{"compound": "(111) CaF₂", "system": "ligand transfer F* + Sn(acac)2 → acac* + SnF(acac), which hands acac to a top Ca atom (originally bonded to 7 F), 1.52 nm² surface cell", "method": "HSE06-D3(BJ)//r²SCAN+rVV10", "remark": "not checked against measurements", "adsorption energy before reaction (negative if bound) [eV]": -1.25, "reaction energy (from the separated reactants to the separated products) [eV]": 0.10, "reaction energy (from the separated reactants to the adsorbed products, before desorption) [eV]": -1.31, "desorption energy of the gaseous product [eV]": 1.41}
{"compound": "gaseous As(NHMe)3", "system": "name: tris(methylamino)arsine", "method": "G0W0@ωB97X-D3(BJ)//ωB97X-D3(BJ)", "binding energy of occupied level 13 (counted from the highest, with levels of like energy grouped) [eV]": 15.7, "binding energy of occupied level 14 (counted from the highest, with levels of like energy grouped) [eV]": 16.6, "binding energy of occupied level 15 (counted from the highest, with levels of like energy grouped) [eV]": 18.8}
{"compound": "aluminum arsenide (AlAs)", "space_group": "No. 216", "system": "knocked-on arsenic atom, E_PKA = 17.2 eV, one run, T = 0 K, 144 atoms, CN = 4 (Al), initial velocity along [0.17 -1 0.01], 48° off the PKA→bonded neighbor vector, impact parameter b = 1.6 Å to Al 4.4 Å ahead", "method": "RPBE on r²SCAN geometries", "remark": "not checked against measurements", "energy stored in the relaxed damage [eV]": 7.19}
{"compound": "wurtzite GaN", "space_group": "P63mc", "system": "B on Ga's site next to interstitial N, charge -1, Cs symmetry, local vibrational mode: the 6th highest of 10, in a phonon gap", "method": "r2SCAN", "remark": "its lab check passed, but had no case like this", "harmonic wavenumber [cm-1]": 505, "harmonic wavenumber (¹⁰B in place of ¹¹B at the defect's B) [cm-1]": 508, "harmonic wavenumber (¹⁵N in place of ¹⁴N at the defect's N) [cm-1]": 501}
{"compound": "short-circuited TiN(111)/Pca2_1-HfO₂(001)/TiN(111) heterostructure with each electrode terminated by its Ti plane", "system": "8 cation planes thick, rock-salt TiN strained to fit the film, abrupt single-domain model, polarization counted from cubic fluorite, with 1/2 O removed and 1/2 F added for each outermost cation at its top interface, polarized toward the top interface", "method": "RPBE on r²SCAN+rVV10 geometries", "remark": "not checked against measurements", "shift of the top interface's electron barrier from the stoichiometric interface's [eV]": -0.28}
{"compound": "T-phase (P4mm) KNbO₃ (001) layer between two grounded Ir (001) contacts", "system": "16 cation planes, NbO₂/KO terminated (bottom/top), fcc Ir electrodes strained to the film, abrupt monodomain model, P pointing toward the top interface", "method": "PBEsol on r²SCAN+rVV10 geometries", "remark": "the same calculation in HSE06 missed its lab check; sensitive to the k-mesh; a band edge is near the Fermi level in r2SCAN+rVV10, so carriers may spill into the film", "electron barrier (interface that the polarization points away from) [eV]": 0.12, "electron barrier (interface that the polarization points toward) [eV]": -0.12, "hole barrier (interface that the polarization points away from) [eV]": 1.43, "hole barrier (interface that the polarization points toward) [eV]": 1.67}
{"compound": "(001)-oriented monoclinic HfO₂ after surface hydroxylation (7.6 × 10¹⁴ OH/cm² in bridging sites)", "system": "surface O atom (bonded to 2 Hf, and to O of the adsorbate; accepting an H bond from O; 0.2 Å below the adsorbate-free surface's top heavy atom) beside adsorbed atomic O, at a coverage of 0.95/nm²", "method": "PBEsol ΔSCF on r²SCAN+rVV10 geometries", "remark": "its lab check passed, but had no case like this", "core-level O 1s binding energy (from the vacuum level of the adsorbate-free surface, calibrated to one measured line) [eV]": 537.48, "core-level O 1s binding-energy shift (relative to the substrate's own line) [eV]": 2.07}
{"compound": "α-AlF₃(01-12), 5c site", "system": "ligand transfer F* + CCl4 → Cl* + CFCl3, which hands Cl to a top Al atom (originally bonded to 5 F), 1.92 nm² surface cell", "method": "RPBE//r²SCAN+rVV10", "remark": "not checked against measurements", "adsorption energy before reaction (negative if bound) [eV]": 0.39, "reaction energy (from the separated reactants to the adsorbed products, before desorption) [eV]": 1.10}